Calculated properties

RPBE at r²SCAN's lattice gives the N-Bi pair (N(i)–Bi(Si)) in diamond cubic silicon (charge +1, Cs symmetry, local vibrational mode: the 3rd highest of 3, mostly of atoms other than the defect's N) a harmonic wavenumber (64-site cell, one k-point) of 538 cm-1.

r²SCAN+rVV10 predicts that the band of the bend of OH bonded to Si (the lower in wavenumber of 2 such; one mode per cell) at the reacting site before the step O-H* + SiPh(OMe)3 → O-SiPh(OMe)2* + MeOH on OH-terminated α-cristobalite SiO2(101) with 4.9 single Si-OH groups per nm² (slab model with a cell area of 1.6 nm²) (remark: such values missed their lab check in r2SCAN+rVV10) has a harmonic wavenumber of 905 cm-1 and a harmonic wavenumber with D in place of H of 660 cm-1.

DFT-PBEsol predicts that the band of the symmetric N-H stretch of hydrogen-bonded NH2 bonded to Si (one mode per cell) at the reacting site after the step N-H* + MoF6 → N-MoF5* + HF on β-Si3N4(0001) with NH2 and NH coverages of 6.0 and 6.0 nm⁻² (slab model with a cell area of 1.5 nm²) (remark: such values missed their lab check in r2SCAN+rVV10; the product may have lower forms) has a harmonic wavenumber of 3346 cm-1.